First-principles data

rev-vdW-DF2 run on parallel bilayer CdI2 with AbC BcA stacking, stacking sequence read from the bottom up, capital letters denote anions (remark: not checked against measurements; sensitive to the choice of valence shells) finished: stacking energy relative to AbC AbC = 4.51 meV per unit cell, interlayer spacing d (between the facing atomic planes) = 3.441 Å
HSE06-D3(BJ) on r2SCAN+rVV10 geometries run on bilayer of SnSSe (S-Sn-Se from the bottom) midway between AbC AbC and AbC BcA stacking, stacking sequence read from the bottom up, capital letters denote anions (remark: not checked against measurements; sensitive to the layer spacing, which this method didn't relax) finished: stacking energy relative to AbC AbC = 35.41 meV per unit cell
optB86b-vdW run on AbC BcA-stacked SnSSe/ZrS2 heterobilayer with SnSSe on top, ordered Se-Sn-S from the bottom, stacking listed bottom to top, anions in uppercase, layers strained to a common in-plane lattice constant (remark: not checked against measurements; sensitive to the choice of valence shells) finished: stacking energy relative to AbC AbC = 16.69 meV per unit cell, interlayer spacing d (between the facing atomic planes) = 3.092 Å
optB86b-vdW run on PtSSe (Se-Pt-S from the bottom) on PtSe2 bilayer midway between AbC AbC and AbC BcA stacking, stacking listed bottom to top, anions in uppercase, layers strained to a common in-plane lattice constant (remark: not checked against measurements; sensitive to the choice of valence shells) finished: stacking energy relative to AbC AbC = 41.84 meV per unit cell, interlayer spacing d (between the facing atomic planes) = 3.095 Å
HSE06-D3(BJ) on r2SCAN+rVV10 geometries run on AbC BcA-stacked SnSSe/SnS2 heterobilayer with SnSSe on top, ordered S-Sn-Se from the bottom, stacking listed bottom to top, anions in uppercase, layers strained to a common in-plane lattice constant (remark: not checked against measurements; sensitive to the layer spacing, which this method didn't relax) finished: stacking energy relative to AbC AbC = 17.44 meV per unit cell
rev-vdW-DF2 run on bilayer of PtSSe (Se-Pt-S from the bottom) on SnS2 in AbC CaB stacking, stacking listed bottom to top, anions in uppercase, layers strained to a common in-plane lattice constant (remark: not checked against measurements; sensitive to the choice of valence shells) finished: stacking energy relative to AbC AbC = 86.67 meV per unit cell, interlayer spacing d (between the facing atomic planes) = 3.715 Å
DFT-LDA run on bilayer of BiTeCl (Cl-Bi-Te from the bottom) on BiTeCl (Te-Bi-Cl from the bottom) midway between AbC AbC and AbC BcA stacking, stacking sequence read from the bottom up, capital letters denote anions (remark: not checked against measurements) finished: stacking energy relative to AbC AbC = 16.45 meV per unit cell, interlayer spacing d (between the facing atomic planes) = 2.747 Å
DFT-LDA run on parallel bilayer of MgCl2 in AbC CaB stacking, stacking sequence read from the bottom up, capital letters denote anions (remark: not checked against measurements) finished: stacking energy relative to AbC AbC = 35.42 meV per unit cell, interlayer spacing d (between the facing atomic planes) = 3.549 Å
HSE06-D3(BJ) on r2SCAN+rVV10 geometries run on bilayer CaBr2 of CdI2 type with parallel layers in AbC/BcA stacking, stacking sequence read from the bottom up, capital letters denote anions (remark: not checked against measurements; sensitive to the layer spacing, which this method didn't relax) finished: stacking energy relative to AbC AbC = -1.12 meV per unit cell
r2SCAN+rVV10 run on PtSSe monolayer (S-Pt-Se from the bottom) on ZrS2, the upper layer displaced by 1/6 of the long diagonal of the cell relative to AbC CaB stacking, ABC notation read from the bottom, anion planes capitalized, common strained lattice, AbC AbC reached at 1/3 (remark: not checked against measurements) finished: stacking energy relative to AbC AbC = 62.72 meV per unit cell, interlayer spacing d (between the facing atomic planes) = 3.317 Å, Δφ (electrostatic potential in vacuum, above minus below) = 774.1 mV
r2SCAN+rVV10 run on SnSSe monolayer (Se-Sn-S from the bottom) on SnSe2, the upper layer displaced by 7/12 of the long diagonal of the cell relative to AbC CaB stacking, ABC notation read from the bottom, anion planes capitalized, common strained lattice, AbC AbC reached at 1/3 (remark: not checked against measurements) finished: stacking energy relative to AbC AbC = 20.90 meV per unit cell, interlayer spacing d (between the facing atomic planes) = 3.296 Å, Δφ (electrostatic potential in vacuum, above minus below) = -300.6 mV
DFT-LDA run on a parallel bilayer of CdI2-type ZnBr2 in AbC CaB stacking, sites lettered from the bottom, anions in capitals (remark: not checked against measurements) finished: stacking energy relative to AbC AbC = 42.94 meV per unit cell, interlayer spacing d (between the facing atomic planes) = 3.751 Å